Computed values

rutile-type ZrO2 (P42/mnm) by r²SCAN → ρ 5.31 g/cm3, signed distance to the hull of all other phases (positive above) 62 meV/atom; vs measured: ZrO2 (phase not stated): density = 6.1 g/cm³ (ceramic, hot isostatically pressed)
α-As2Te3 (C2/m) by r2SCAN+rVV10 → ρ 6.04 g/cm3, signed distance to the hull of all other phases (positive above) -7 meV/atom, cohesion energy 2.73 eV per atom; vs measured: density = 6.25 g/cm³ (monoclinic), cohesive energy = 2.64 eV per atom (heats of formation)
Au2Ac (P6/mmm, #191) by r²SCAN → ρ 13.04 g/cm3, signed distance to the hull of all other phases (positive above) -63 meV/atom, cohesion energy 4.38 eV per atom, total density of states (TDOS) at EF 0.56 per eV per atom
LiCN (Pmmn, #59) by r²SCAN → ρ 1.53 g/cm3, signed distance to the hull of all other phases (positive above) 352 meV/atom, cohesion energy 4.95 eV per atom; vs measured: LiCN (orthorhombic, Pnma): density = 1.0755 g/cm³